With HISS, we obtain for interstitial Ga in zinc-blende GaP (space group F-43m) (net spin 1 μB at charge 0 and 0 μB at charge -1) (remark: one charge is never the lowest (negative U); such values missed their lab check) a PL FWHM (0 K, electron capture, initial charge 0) of 0.17 eV.
Calculations on C on O's site in monoclinic ZrO2 (space group P21/c) (on the O site with 3 Zr neighbours at a mean 2.09 Å, net spin 1 μB at charge +1 and 0 μB at charge 0, in a metastable form at charge 0) with DFT-HSE06 (remark: one charge is never the lowest (negative U); the host also self-traps holes; such values missed their lab check) yield an emission linewidth at 0 K for hole capture by the 0 charge state of 0.57 eV.
With DFT-r2SCAN, we obtain for the point defect Cu_Al in alpha-Al2O3 (total spin moment of 1 μB in the -1 charge state and 0 μB in the -2 charge state) (remark: such values missed their lab check) a PL FWHM (0 K, electron capture, initial charge -1) of 0.61 eV and an emission linewidth at 0 K for hole capture by the -2 charge state of 0.59 eV.
Calculations on the point defect C_O in polar orthorhombic HfO2 (space group No. 29) (4-fold Hf-coordinated O site, mean distance 2.18 Å, total magnetic moment 0 μB for q = +4 and 1 μB for q = +3, metastable configuration for q = +4) with DD-r2SCAN (remark: it has rearranged away from the named sites; such values missed their lab check) yield a PL FWHM (0 K, electron capture, initial charge +4) of 0.55 eV and an emission linewidth at 0 K for hole capture by the +3 charge state of 0.57 eV.